B3LYP run on ordered Mg₀.₆Zn₀.₄S₀.₈Te₀.₂ (space group P1, triclinic) (remark: doubtful: it includes the strain energy of another functional's geometry) finished: energy of mixing from Zn5S4Te and Mg5S4Te in the I-4 structure = 16.26 meV/atom